Simulation summary

DFT (r2SCAN) gives a 2D sheet of Sn5Ge3O8 (Pmm2) (number of layers: 2) (remark: doubtful) an ionization potential of 4.55 eV.

DFT (PBEsol) gives the (100) surface of Cs2PtHgBr6 (I4/mmm) (7.8 Å film) an ionization potential of 5.65 eV.